Q: What does PBEsol on HSE06 geometries give for a lanthanum dopant on a hafnium site adjacent to a lutetium dopant on a hafnium site in monoclinic HfO2 (charge -1, spin 1/2, about C1 symmetry, nucleus: Hf with 7 O at 2.01 to 2.32 Å, 2.07 Å from the atom with the most spin) (remark: this charge is never the stable one; the isotropic part lacks core polarization)?
A: The A_iso(¹⁷⁷Hf) is -16.2 MHz and the ¹⁷⁷Hf anisotropic hyperfine parameter b (A∥ = a + 2b) is -0.90 MHz.

Q: What does DD-PBE0 on HSE06 geometries give for an aluminum dopant on a zirconium site adjacent to a titanium dopant on a hafnium site in HfZrO4 in Pc (polar orthorhombic phase, Hf and Zr in alternate (001) planes, charge -2, spin 1/2, about C1 symmetry, nucleus: Hf with 7 O at 2.02 to 2.31 Å, 3.78 Å from the atom with the most spin) (remark: hardly checked against measurements for such a metal; the isotropic part lacks core polarization)?
A: The A_iso(¹⁷⁷Hf) is 2.83 MHz and the ¹⁷⁷Hf anisotropic hyperfine parameter b (A∥ = a + 2b) is 0.27 MHz.

Q: What does r2SCAN on HSE06 geometries give for a hafnium dopant on an aluminum site adjacent to an oxygen dopant on a nitrogen site in wurtzite AlN in P63mc (charge -1, spin 1/2, about Cs symmetry, nucleus: Hf with 1 O at 2.08 Å and 4 N at 2.09 to 2.84 Å, part of the defect and with the most spin) (remark: hardly checked against measurements for such a metal; the orbital term is left out, and may be large; the isotropic part lacks core polarization)?
A: The A_iso(¹⁷⁷Hf) is 25.2 MHz and the ¹⁷⁷Hf anisotropic hyperfine parameter b (A∥ = a + 2b) is -10.3 MHz.

Q: What does r2SCAN on HSE06 geometries give for a fluorine dopant on an oxygen site adjacent to a nitrogen dopant on an oxygen site in HfSiO4 in I41/amd (charge -1, spin 1/2, about Cs symmetry, nucleus: Hf with 1 N at 2.08 Å, 6 O at 2.11 to 2.32 Å and 1 F at 2.29 Å, 3.37 Å from the atom with the most spin) (remark: this charge is never the stable one; the isotropic part lacks core polarization)?
A: The A_iso(¹⁷⁷Hf) is 30.3 MHz and the ¹⁷⁷Hf anisotropic hyperfine parameter b (A∥ = a + 2b) is 1.46 MHz.